Calculated properties

WSeTe, isolated sheet, +2% biaxial strain in its plane / GGA-PBE (remark: doubtful) / reciprocal of the direction-averaged inverse hole effective mass: 3.751 m₀
tetragonal Ba2SrTi3O9 (P4mm, no. 99), +1.6% biaxial strain in the (001) plane, other dimensions held / LDA / mean nearest-neighbor separation: 2.101 Å / shortest O–neighbor distance in the first coordination shell: 1.851 Å / longest O bond length in the first coordination shell: 2.074 Å
trigonal ordered Mg0.5Zn0.5Te (P3m1, no. 156), +1.5% biaxial strain in the (11-20) plane / GGA-PBEsol / calculated Eg^dir: 1.142 eV
Cd3HgSTe3 (P3m1) / PET-OMat-S (machine-learned potential) / VRH shear modulus G: 13.55 GPa / Young's modulus (Voigt–Reuss–Hill average): 36.22 GPa / stiffness matrix element C11: 55.39 GPa / stiffness matrix element C12: 29.99 GPa / stiffness matrix element C13: 24.54 GPa / stiffness matrix element C33: 63.31 GPa
cubic Zn3AsSb (Pm-3m, no. 221) / vdW-DF-C09 / average volume per atom: 22 A^3/atom
SiHfCN (Cm) / PET-MAD-S 1.6 (machine-learned potential) (remark: without LO-TO splitting) / highest optical phonon frequency at Γ: 781 1/cm
15R-SiC / GGA-PBEsol / unit cell dimension a: 2.930 Å / c: 42.62 Å / calculated density: 3.152 g/cm³ / mean nearest-neighbor separation: 1.834 Å / shortest interatomic distance involving Si: 1.827 Å; vs experiment: a = 3.07 Å (15R, 298 K), density 3.21 g/cm³ (15R)
Sn3Si5 (Pmm2) / GGA-PBEsol / unit cell dimension a: 4.087 Å / cell length b: 4.138 Å / c: 11.78 Å / calculated density: 4.139 g/cm³ / mean nearest-neighbor separation: 2.470 Å
Ni8GeSi7 (Pm), +3% uniaxial strain along [100] / r²SCAN / DOS near EF (about ±0.4 eV): 0.279 states/eV per atom / σ (uniaxial, tension positive): 2.962 GPa
monoclinic ScAl5N6 (C2/m, no. 12), -2% uniaxial strain along [010] / GGA-PBEsol / reciprocal of the direction-averaged inverse hole effective mass: 0.604 m₀ / strain energy: 5.673 meV atom⁻¹ / σ (uniaxial, tension positive): -10.36 GPa
trigonal TiSi3O8 (P3m1, no. 156), +3% biaxial strain in the (10-10) plane / SevenNet-l3i5 (machine-learned potential) / average volume per atom: 20 A^3/atom
trigonal MgSn3Zn2O6 (P3m1, no. 156) / GGA-PBE / average volume per atom: 17 A^3/atom